Computed values

1. Sb for Si in plane 1 (site 2, with 2 Ti and 2 Si as neighbours) at a contact of amorphous Ti0.50Si0.50 on Si, sample 10: PET-MAD (a learned potential, unrelaxed) segregation energy from the bulk -1.12 eV
2. Se_Si at the a-Ti₀.₅₀(Si,Ge)0.50/Si₀.₅Ge₀.₅ contact (sample 10, plane 1, site 3, neighbors: 4 Ti, 1 Ge, 1 Si): PET-MAD (a learned potential, unrelaxed) segregation energy from the bulk -1.98 eV
3. As substituting for Si on the film side of the interface between Si and amorphous Ti₀.₅₀Si₀.₅₀ (sample 15, site 8, coordinated by 7 Ti and 2 Si): PET-MAD (a learned potential, unrelaxed) segregation energy from the bulk -0.0503 eV
4. B for Si in plane 4 (site 1, with 4 Si as neighbours) at a contact of amorphous Ti0.50Si0.50 on Si, sample 9: r²SCAN (VASP, relaxed) segregation energy from the bulk -0.984 eV, shift of the electron barrier 0.530 eV, volume added by the dopant -12.5 Å³
5. boron dopant replacing germanium at site 5 of atomic plane 2 (coordinated by 3 Ge and 1 Si) at the interface between Si₀.₅Ge₀.₅ and amorphous Ti₀.₅₀(Si,Ge)0.50, wide sample 9: r²SCAN (VASP, relaxed) segregation energy from the bulk 0.275 eV, shift of the electron barrier 0.172 eV, volume added by the dopant -12.6 Å³
6. In_Si at the a-Ni₀.₅₀(Si,Ge)0.50/Si₀.₅Ge₀.₅ contact (sample 1, plane 2, site 2, neighbours: 2 Ge, 2 Si): HSE06 + SOC segregation energy from the bulk -0.713 eV, shift of the electron barrier 0.298 eV
7. Al for Si in plane 2 (site 2, with 3 Ge and 1 Si as neighbours) at a contact of amorphous Ti0.50(Si,Ge)0.50 on Si0.5Ge0.5, sample 11: r²SCAN (our DFT code, unrelaxed) segregation energy from the bulk -0.325 eV, shift of the electron barrier 0.775 eV
8. S in a void of the film (site 2, with 4 Ti and 2 Si as neighbours) at a contact of amorphous Ti0.62(Si,Ge)0.38 on Si0.5Ge0.5, sample 4: PET-MAD (a learned potential, unrelaxed) segregation energy from the bulk -1.94 eV